{"formula": "monoclinic diboron trioxide(2 0 1) surface", "sg": "Cc, #9", "xc": "DFT-r2SCAN", "surface energy γ [J/m^2]": 0.79, "measured": "B2O3 (phase not stated): mean surface energy = 0.096 J/m² (solid)"}
{"formula": "hexagonal tantalum vanadium silicide Ta2V3Si(11-21) surface", "sg": "P6_3/mmc, #194", "xc": "DFT-r2SCAN", "surface energy γ [J/m^2]": 2.73}
{"formula": "orthorhombic Sn3GeO8(1 1 1) surface", "sg": "Cmmm, #65", "xc": "DFT-r2SCAN", "surface energy γ [J/m^2]": 1.54}
{"formula": "monoclinic Ca-Mg-Zn compound Ca3Mg5Zn10(1 3 -1) surface", "sg": "Cc, #9", "xc": "DFT-r2SCAN", "surface energy γ [J/m^2]": 0.97}
{"formula": "rhombohedral NaPb2LaSnSe5(10-17) surface", "sg": "R3m, #160", "xc": "DFT-r2SCAN", "surface energy γ [J/m^2]": 0.35}
{"formula": "cubic Ta-Al-Sn compound Ta6AlSn(2 1 0) surface", "sg": "Pm-3, #200", "xc": "DFT-PBEsol", "surface energy γ [J/m^2]": 2.31}
{"formula": "WAs2Te2", "sg": "R3m", "case": "(0001) surface", "xc": "r2SCAN+rVV10", "surface energy γ [J/m^2]": 0.17}
{"formula": "tetragonal zinc gallium oxide(2 1 0) surface", "sg": "P4_122, #91", "xc": "DFT-r2SCAN", "surface energy γ [J/m^2]": 1.40}
{"formula": "tetragonal BeB2CN4(1 0 3) surface", "sg": "I-4, #82", "xc": "DFT-r2SCAN", "remark": "may be polar", "surface energy γ [J/m^2]": 3.35}
{"formula": "orthorhombic Ta-Ni-Ir compound TaNiIr(0 1 1) surface", "sg": "Pnma, #62", "case": "spin-paired calculation", "xc": "DFT-r2SCAN", "surface energy γ [J/m^2]": 2.67}
{"formula": "monoclinic RuIr4Te6Se4(0 0 1) surface", "sg": "C2/m, #12", "xc": "r2SCAN+rVV10", "remark": "may be polar", "surface energy γ [J/m^2]": 0.91}
{"formula": "cubic scandium iridium germanide Sc4Ir7Ge6(1 1 0) surface", "sg": "Im-3m, #229", "xc": "DFT-r2SCAN", "surface energy γ [J/m^2]": 1.97}
{"formula": "LiIn4P3TeS", "sg": "Imm2", "case": "(001) surface", "xc": "r2SCAN+rVV10", "remark": "may be polar", "surface energy γ [J/m^2]": 0.75}
{"formula": "cubic Mg-Rh-Ag compound Mg2RhAg(1 1 0) surface", "sg": "Fm-3m, #225", "xc": "DFT-PBEsol", "surface energy γ [J/m^2]": 1.24}
{"formula": "orthorhombic lithium boride Li2B(0 2 1) surface", "sg": "Cmcm, #63", "xc": "r2SCAN+rVV10", "surface energy γ [J/m^2]": 0.61}
{"formula": "tetragonal lanthanum platinum silicide LaPt2Si2(1 0 0) surface", "sg": "I4/mmm, #139", "xc": "DFT-r2SCAN", "surface energy γ [J/m^2]": 1.18}
{"formula": "monoclinic Ba-Pt-Hg compound Ba2Pt5Hg(0 0 1) surface", "sg": "P2/m, #10", "xc": "DFT-r2SCAN", "surface energy γ [J/m^2]": 0.72}
{"formula": "monoclinic CaSiTeO6(1 0 -1) surface", "sg": "P2_1/c, #14", "xc": "DFT-r2SCAN", "surface energy γ [J/m^2]": 0.54}
{"formula": "trigonal LiGaGeSi4As2(01-16) surface", "sg": "P3m1, #156", "xc": "r2SCAN+rVV10", "remark": "perhaps lowered by a distortion", "surface energy γ [J/m^2]": 0.99}
{"formula": "trigonal Sc2H2S(01-11) surface", "sg": "P-3m1, #164", "xc": "DFT-r2SCAN", "surface energy γ [J/m^2]": 0.91}
{"formula": "tetragonal Ta-V-Re compound Ta5VRe4(1 1 2) surface", "sg": "P4/mmm, #123", "xc": "DFT-r2SCAN", "surface energy γ [J/m^2]": 3.43}
{"formula": "tetragonal CuB3P2S2(1 1 3) surface", "sg": "P-4m2, #115", "xc": "DFT-r2SCAN", "surface energy γ [J/m^2]": 1.14}
{"formula": "tetragonal Rb3Zn4As4Br(0 0 1) surface", "sg": "P4/mmm, #123", "xc": "DFT-PBEsol", "surface energy γ [J/m^2]": 0.28}
{"formula": "Cs3LiZnSe2I2", "sg": "I-4m2", "case": "(110) surface", "xc": "DFT-r2SCAN", "surface energy γ [J/m^2]": 0.22}
{"formula": "tetragonal calcium lead telluride CaPb4Te5(1 1 2) surface", "sg": "I4/m, #87", "xc": "r2SCAN+rVV10", "surface energy γ [J/m^2]": 0.44}
{"formula": "monoclinic thallium vanadium oxide TlV3O9(1 1 -1) surface", "sg": "Cc, #9", "xc": "r2SCAN+rVV10", "surface energy γ [J/m^2]": 0.66}
{"formula": "α-iron(III) oxyhydroxide(1 0 0) surface", "xc": "r2SCAN+rVV10", "surface energy γ [J/m^2]": 0.82, "measured": "FeO(OH) (lepidocrocite (γ), Cmcm): mean surface energy = 0.62 J/m² (surface enthalpy, unhydrated surface)"}
{"formula": "monoclinic Rb2BrCl5(0 1 0) surface", "sg": "P2_1/m, #11", "xc": "r2SCAN+rVV10", "surface energy γ [J/m^2]": 0.17}
{"formula": "hexagonal zinc silicide ZnSi2(10-13) surface", "sg": "P6_3/mmc, #194", "xc": "r2SCAN+D4", "surface energy γ [J/m^2]": 0.67}
{"formula": "orthorhombic W-Ru-Os compound WRuOs(0 1 0) surface", "sg": "Cmcm, #63", "xc": "DFT-r2SCAN", "surface energy γ [J/m^2]": 2.87}
{"formula": "Ag2InAlTe4", "sg": "Pc", "case": "(010) surface", "xc": "DFT-r2SCAN", "surface energy γ [J/m^2]": 0.26}
{"formula": "orthorhombic Tm-Mg compound Tm3Mg11(0 1 0) surface", "sg": "Immm, #71", "xc": "DFT-r2SCAN", "surface energy γ [J/m^2]": 0.88}